First-principles data

When H2 adsorbed on a full inhibitor layer of ethanol (bound by EtOH + OH* → C2H5O* + H2O; 3.4 per nm²) on amorphous SiO2 with 4.1 OH/nm² (A = 1.45 nm² per cell) is calculated with HSE06-D3(BJ)//r2SCAN+rVV10 (remark: r2SCAN+rVV10 missed its lab check on layers' densities and losses; one patch of a glass that a learned potential made; the slab has a lower form), the energy change on adsorption of the intact molecule (negative if bound) is -0.12 eV.
When methanesulfonic acid adsorbed on bare copper(111) (A = 0.88 nm² per cell) is calculated with RPBE//r2SCAN+rVV10 (remark: not checked against measurements), the energy change on adsorption of the intact molecule (negative if bound) is 0.23 eV.
When HfCl4 adsorbed on bare W(110) (1.13 nm² cell) is calculated with optB88-vdW//r2SCAN+rVV10 (remark: not checked against measurements), the energy change on adsorption of the intact molecule (negative if bound) is -2.70 eV.
When (1-ethyl-1,4-cyclohexadiene)(ethylbenzene)ruthenium adsorbed on a full inhibitor layer of aniline (bound by aniline → C6H6N* + ½ H2; 1.9 per nm²) on bare ruthenium(0001) (A = 1.57 nm² per cell) is calculated with r2SCAN+rVV10 (remark: not checked against measurements), the energy change on adsorption of the intact molecule (negative if bound) is -1.15 eV.
We ran optB88-vdW//r2SCAN+rVV10 on WF6 adsorbed on a full inhibitor layer of butanethiol (bound by BuSH → C4H9S* + ½ H2; 5.6 per nm²), less one molecule per cell, on TiN (100), bare (A = 1.78 nm² per cell) (remark: not checked against measurements; it binds more strongly between the inhibitors; the reference layer relaxed to a lower form) and found that its energy change on adsorption of the intact molecule (negative if bound) is -0.68 eV.
When tetrakis(dimethylamido)hafnium adsorbed on a full inhibitor layer of acetic acid (bound by AcOH + OH* → C2H3O2* + H2O; 5.4 per nm²), less one molecule per cell, on amorphous Al2O3 with 7.2 OH/nm² (A = 1.11 nm² per cell) is calculated with ωB97M-V//r2SCAN+rVV10 (remark: not checked against measurements; one patch of a glass that a learned potential made; the reference layer relaxed to a lower form; the slab has a lower form), the energy change on adsorption of the intact molecule (negative if bound) is -1.10 eV.
We ran optB88-vdW//r2SCAN+rVV10 on imidazole adsorbed on amorphous Si3N4 film surface with NH2 and NH site densities of 4.3 and 4.3 nm⁻², respectively (A = 1.16 nm² per cell) (remark: not checked against measurements; one patch of a glass that a learned potential made; the slab has a lower form) and found that its energy change on adsorption of the intact molecule (negative if bound) is -1.00 eV.
We ran optB88-vdW//r2SCAN+rVV10 on MoCl5 adsorbed on a full inhibitor layer of 3-hexyne (bound by hexyne + H* → C6H11*; 2.5 per nm²) on amorphous HfO2 with 6.7 OH per nm² (1.19 nm² cell) (remark: not checked against measurements; one patch of a glass that a learned potential made; the adsorbed precursor is ionized, so this holds only at about one per cell) and found that its energy change on adsorption of the intact molecule (negative if bound) is -1.01 eV.